- tetragonal TbCmV2O8 (#119): HSE06 (remark: 4f levels left out) theoretical energy gap 4.04 eV
- tetragonal AgBiMo4O14 (#79): HSE06 theoretical energy gap 4.01 eV
- orthorhombic Ca2LaRh (#62): r2SCAN theoretical energy gap 0.00 eV
- K2Fe(PO4)2 (P-3): HSE06 theoretical energy gap 0.50 eV
- triclinic Sm(NH2SO3)3·H2O (#2): HSE06 (remark: 4f levels left out) theoretical energy gap 7.07 eV
- monoclinic CrMn2Na2O6 (#5): HSE06 theoretical energy gap 2.57 eV
- YF3 (Pm-3m): HSE06 theoretical energy gap 9.26 eV
- trigonal F6GeHg3S2 (#164): r2SCAN+rVV10 theoretical energy gap 3.39 eV
- monoclinic CrGeLi4O6 (#5): HSE06 theoretical energy gap 2.46 eV
- rhombohedral ordered Rb0.5K0.5F (#166): HSE06 theoretical energy gap 7.96 eV
- monoclinic CuLi5O8P2 (#6): HSE06 theoretical energy gap 4.17 eV
- monoclinic F3FeI (#14): r2SCAN+U theoretical energy gap 1.27 eV
- rhombohedral AcCsI6K2 (#146): r2SCAN+rVV10 theoretical energy gap 4.58 eV
- cubic AgAlF6Fr2 (#225): HSE06 theoretical energy gap 5.53 eV
- CdSiN2 (I-42d): HSE06 theoretical energy gap 3.01 eV
- orthorhombic HfPdZn (#63): r2SCAN theoretical energy gap 0.00 eV
- monoclinic IrK3LiO4 (#15): r2SCAN theoretical energy gap 1.21 eV
- Cs2CeSnS4 (P2/m): HSE06 theoretical energy gap 0.91 eV
- cubic BiGaMg (#216): HSE06 theoretical energy gap 0.41 eV
- monoclinic As2Pt2Sr (#14): HSE06 theoretical energy gap 0.00 eV [experiment: As2Pt2Sr (CaBe2Ge2 type, P4/nmm): band gap 0 eV (a metal, no gap)]
- rhombohedral HfO12P3V (#161): HSE06 theoretical energy gap 2.63 eV
- Tutton salt (NH4)2Be2NiF8·6H2O: HSE06 theoretical energy gap 6.53 eV
- NbFeNiRu (Pmmm): r2SCAN theoretical energy gap 0.00 eV
- monoclinic MgTe3Zn2 (#9): HSE06 theoretical energy gap 2.59 eV